reaction Ru(CH3C(O)CHC(CH2)O)(acac)(CO)2* → Ru(acac)(CO)2* + CH3C(O)CHC(CH2)O* on Ru(10-11), acac: acetylacetonate
functional: harmonic transition-state theory on r2SCAN+rVV10//rev-vdW-DF2
remark: the same calculation in rev-vdW-DF2 missed its lab check on barriers; close to its periodic image, so may depend on the cell's size
log10 of the forward rate constant in s⁻¹ (200 °C): 6.8
log10 of the forward rate constant in s⁻¹ (300 °C): 7.6
log10 of the forward rate constant in s⁻¹ (400 °C): 8.2
log10 of the backward rate constant in s⁻¹ (300 °C, per site at unit coverages): -0.5

the reaction MoO2Cl2* → MoOCl2* + O* on Mo(111)
functional: harmonic transition-state theory on RPBE//rev-vdW-DF2
remark: it probably has a faster way to split
log10 of the forward rate constant in s⁻¹ (200 °C): 9.3
log10 of the forward rate constant in s⁻¹ (300 °C): 10.0
log10 of the forward rate constant in s⁻¹ (400 °C): 10.5
log10 of the backward rate constant in s⁻¹ (300 °C, per site at unit coverages): 7.5
log10 of the reaction probability per collision from the gas (300 °C): 0.0

reaction Rh(cod)* + O* → Rh* + cyclo[CH(O)CH2CH2CHCHCH2CH2CH]* on Rh(211), cod: 1,5-cyclooctadiene
functional: harmonic transition-state theory on optB88-vdW//rev-vdW-DF2
remark: the same calculation in rev-vdW-DF2 missed its lab check on barriers; the saddle has no imaginary mode on a rigid slab; the saddle is only one stage's, and another may be higher; DFT didn't follow the whole path
log10 of the forward rate constant in s⁻¹ (200 °C, per site at unit coverages): -17.2
log10 of the forward rate constant in s⁻¹ (300 °C, per site at unit coverages): -12.3
log10 of the forward rate constant in s⁻¹ (400 °C, per site at unit coverages): -8.9
log10 of the backward rate constant in s⁻¹ (300 °C, per site at unit coverages): -2.5

HF(a) + O(a) → OH(a) + F(a) on Ir(211)
functional: harmonic transition-state theory on RPBE//rev-vdW-DF2
log10 of the forward rate constant in s⁻¹ (200 °C, per site at unit coverages): 9.5
log10 of the forward rate constant in s⁻¹ (300 °C, per site at unit coverages): 9.7
log10 of the forward rate constant in s⁻¹ (400 °C, per site at unit coverages): 9.9
log10 of the backward rate constant in s⁻¹ (300 °C, per site at unit coverages): 7.3

the reaction SiCH3* → CH3* + Si* on Si-terminated TiSi(210) (axes b < c < a)
functional: harmonic transition-state theory on rev-vdW-DF2
remark: this method missed its lab check on barriers
log10 of the forward rate constant in s⁻¹ (200 °C): 3.7
log10 of the forward rate constant in s⁻¹ (300 °C): 5.5
log10 of the forward rate constant in s⁻¹ (400 °C): 6.7
log10 of the backward rate constant in s⁻¹ (300 °C, per site at unit coverages): 7.7

reaction Ti(N(CH3)2)2Cl2* → Ti(N(CH3)2)Cl2* + N(CH3)2* on Al-terminated γ-TiAl(110)
functional: harmonic transition-state theory on rev-vdW-DF2
remark: this method missed its lab check on barriers
log10 of the forward rate constant in s⁻¹ (200 °C): 7.0
log10 of the forward rate constant in s⁻¹ (300 °C): 8.2
log10 of the forward rate constant in s⁻¹ (400 °C): 9.0
log10 of the backward rate constant in s⁻¹ (300 °C, per site at unit coverages): 6.5
log10 of the reaction probability per collision from the gas (300 °C): 0.0

the reaction SiF3CH3* → SiF2CH3* + F* on Si-terminated hexagonal MoSi2(10-11)
functional: harmonic transition-state theory on rev-vdW-DF2
remark: this method missed its lab check on barriers
log10 of the forward rate constant in s⁻¹ (200 °C): -0.4
log10 of the forward rate constant in s⁻¹ (300 °C): 1.7
log10 of the forward rate constant in s⁻¹ (400 °C): 3.1
log10 of the backward rate constant in s⁻¹ (300 °C, per site at unit coverages): 2.8
log10 of the reaction probability per collision from the gas (300 °C): -11.4

reaction of adsorbed NH₃ with adsorbed Br to form adsorbed NH₂ and adsorbed HBr on the Al-terminated (110) facet of Al₃Ti
functional: harmonic transition-state theory on optB88-vdW//rev-vdW-DF2
remark: the same calculation in rev-vdW-DF2 missed its lab check on barriers; a lower path, on which other bonds change too, may exist; a lower minimum lies just before the saddle
log10 of the forward rate constant in s⁻¹ (200 °C, per site at unit coverages): -1.8
log10 of the forward rate constant in s⁻¹ (300 °C, per site at unit coverages): 0.6
log10 of the forward rate constant in s⁻¹ (400 °C, per site at unit coverages): 2.3

SiCl₂SiCl₃* dissociation to SiCl₃* and SiCl₂* on the silicon-terminated (021) surface of C49-phase TiSi₂ (a < c < b setting)
functional: harmonic transition-state theory on RPBE//rev-vdW-DF2
log10 of the forward rate constant in s⁻¹ (200 °C): 4.8
log10 of the forward rate constant in s⁻¹ (300 °C): 6.2
log10 of the forward rate constant in s⁻¹ (400 °C): 7.2
log10 of the backward rate constant in s⁻¹ (300 °C, per site at unit coverages): 1.8

CH₃CH(CH₃)NC(CH₃)NC(CH₂)CH₃* + O* -> CH₃CH(CH₃)NC(CH₃)NC(CH₂)CH₂* + OH* on Cu (111)
functional: harmonic transition-state theory on rev-vdW-DF2
remark: this method missed its lab check on barriers
log10 of the forward rate constant in s⁻¹ (200 °C, per site at unit coverages): 9.4
log10 of the forward rate constant in s⁻¹ (300 °C, per site at unit coverages): 9.9
log10 of the forward rate constant in s⁻¹ (400 °C, per site at unit coverages): 10.2
log10 of the backward rate constant in s⁻¹ (300 °C, per site at unit coverages): 7.6

elementary step CH₂CH* + * → CH₂* + CH* on Si-terminated CoSi₂(111)
functional: harmonic transition-state theory on RPBE//rev-vdW-DF2
log10 of the forward rate constant in s⁻¹ (200 °C): -4.7
log10 of the forward rate constant in s⁻¹ (300 °C): -1.6
log10 of the forward rate constant in s⁻¹ (400 °C): 0.6
log10 of the backward rate constant in s⁻¹ (300 °C, per site at unit coverages): 6.8

reaction Cu(dmap)* + H* → Cu* + Hdmap* on Al-terminated θ-CuAl2(001), Hdmap: 1-dimethylamino-2-propanol, dmap: 1-dimethylamino-2-propoxide
functional: harmonic transition-state theory on r2SCAN+rVV10//rev-vdW-DF2
remark: the same calculation in rev-vdW-DF2 missed its lab check on barriers; the saddle is only one stage's, and another may be higher; DFT didn't follow the whole path
log10 of the forward rate constant in s⁻¹ (200 °C, per site at unit coverages): -5.9
log10 of the forward rate constant in s⁻¹ (300 °C, per site at unit coverages): -2.5
log10 of the forward rate constant in s⁻¹ (400 °C, per site at unit coverages): -0.1

reaction AlH(Me-amd)* → AlH* + Me-amd* on Al-terminated RuAl(100), Me-amd: N,N'-dimethylacetamidinate
functional: harmonic transition-state theory on optB88-vdW//rev-vdW-DF2
remark: the same calculation in rev-vdW-DF2 missed its lab check on barriers
log10 of the forward rate constant in s⁻¹ (200 °C): 11.7
log10 of the forward rate constant in s⁻¹ (300 °C): 11.9
log10 of the forward rate constant in s⁻¹ (400 °C): 12.1
log10 of the backward rate constant in s⁻¹ (300 °C, per site at unit coverages): 10.4

elementary step CH₂C* → CHC* + H* on the Ru/Si-terminated (110) surface of RuSi in the CsCl structure type
functional: harmonic transition-state theory on optB88-vdW//rev-vdW-DF2
remark: the same calculation in rev-vdW-DF2 missed its lab check on barriers
log10 of the forward rate constant in s⁻¹ (200 °C): -1.6
log10 of the forward rate constant in s⁻¹ (300 °C): 1.1
log10 of the forward rate constant in s⁻¹ (400 °C): 2.9
log10 of the backward rate constant in s⁻¹ (300 °C, per site at unit coverages): 7.1

O-transfer step from adsorbed WO₂F₂ to the W(110) surface, WO₂F₂* → WOF₂* + O*
functional: harmonic transition-state theory on r2SCAN+rVV10//rev-vdW-DF2
remark: the same calculation in rev-vdW-DF2 missed its lab check on barriers
log10 of the forward rate constant in s⁻¹ (200 °C): 9.9
log10 of the forward rate constant in s⁻¹ (300 °C): 10.3
log10 of the forward rate constant in s⁻¹ (400 °C): 10.7
log10 of the backward rate constant in s⁻¹ (300 °C, per site at unit coverages): 5.5
log10 of the reaction probability per collision from the gas (300 °C): 0.0